{"compound": "AsCu2In8Li2P3S8", "space_group": "Pm", "method": "r²SCAN", "average bond length from As to its 4 closest atoms [angstrom]": 2.586, "average bond length from P to its 4 closest atoms [angstrom]": 2.533}
{"compound": "Be2Ru", "space_group": "P63/mmc", "system": "(10-10) surface, 3.7 Å film", "method": "HSE03", "vacuum work function [eV]": 4.61}
{"compound": "MgSe4Te2Zn5", "space_group": "P31m", "system": "(10-10)-oriented surface, film thickness 6.2 Å", "method": "HSE", "theoretical bandgap energy [eV]": 3.29}
{"compound": "Au2Ga5", "space_group": "C2/c", "system": "(001)-oriented surface, film thickness 4.9 Å", "method": "r²SCAN", "remark": "doubtful", "average DOS within approximately ±0.2 eV of the Fermi level [states/eV per atom]": 0.378}
{"compound": "Mn2O6SnZn", "space_group": "R3", "system": "nitrogen at the oxygen position (3-fold site), site fraction 1/24", "method": "r2SCAN+rVV10", "total spin magnetic moment of the cell [Bohr magnetons]": 31, "maximum site-projected spin moment [Bohr magnetons]": 4.037}
{"compound": "GaAs", "space_group": "P42/mnm", "system": "(100) surface, 17.3 Å film", "method": "LDA", "remark": "doubtful: it includes the strain energy of another functional's geometry", "specific surface energy [J m⁻²]": 0.53, "experimental value": "GaAs (F-43m): surface energy 0.73 J/m² (single crystal, (110) face, indentation bend fracture)"}
{"compound": "Se4Sn3", "space_group": "C2/m", "system": "(110)-oriented surface, film thickness 3.8 Å", "method": "HSE", "remark": "doubtful: it includes the strain energy of another functional's geometry", "specific surface energy [J m⁻²]": 0.26}
{"compound": "As5B2Ga2In", "space_group": "Cm", "system": "neutral arsenic vacancy (site 1 of 5), cell size N_atoms = 30", "method": "HISS", "theoretical largest eigenvalue gap in the neighborhood of the Fermi level [eV]": 0.520, "theoretical energy gap between occupied and unoccupied states [eV]": 0.520, "total spin magnetic moment of the cell [Bohr magnetons]": 1, "maximum site-projected spin moment [Bohr magnetons]": 0.445}